Compound, Space group, Functional, Total magnetic moment per atom [Bohr magnetons per atom]
LaCuS₂, P2₁/c, r2SCAN+rVV10, 0.0
Pd₂TiAl, P6₃/mmc, DFT (r2SCAN), 0.0